[r2SCAN] CrAgTe₂ (Cm) (remark: not the ground state): average distance from the Cr site to its 7 nearest neighbors = 2.839 Å